First-principles data

compound  system  theory  remark  quadrupole coupling C_Q of ¹⁷O [MHz]
amorphous InGaZnO4 of low density (5.53 g/cm³)  O atom (bonded to 2 Ga and 1 Zn; 3.51 Å from the defect) at interstitial H (charge -1; as H on metal; nearest metals In at 1.9 Å, In at 2.0 Å, Zn at 2.2 Å, Ga at 3.2 Å and Zn at 3.3 Å)  LAK on r²SCAN geometries  such values missed their lab check; a learned potential made the glass; usually not the lowest form at this charge  4.95